Calculated properties

## Cu6Zn3Ga (P21/m)
r²SCAN results
computed VBM–CBM gap: 0.00 eV

## K$_2$NaBP$_2$ (C2/m, #12)
HSE results
computed VBM–CBM gap: 2.51 eV

## ZnTiNb2O8 (P2)
HSE results
computed VBM–CBM gap: 4.22 eV

## NaGaP (C2/m, #12)
DD-RSH-CAM with spin-orbit coupling results
computed VBM–CBM gap: 1.53 eV

## Sc$_5$Si$_3$ (P6$_3$/mcm, #193)
r²SCAN results
computed VBM–CBM gap: 0.00 eV
observed: band gap = 0 eV (metallic, no gap)

## Mg$_7$Zn$_{16}$PbAs$_{16}$ (C2/m, #12)
B3LYP results
computed VBM–CBM gap: 1.07 eV

## MoSi$_2$O$_6$ (C2/c, #15)
r2SCAN+U results
computed VBM–CBM gap: 1.45 eV

## SrCaYBiO6 (P21)
G0W0 with spin-orbit coupling results
computed VBM–CBM gap: 4.44 eV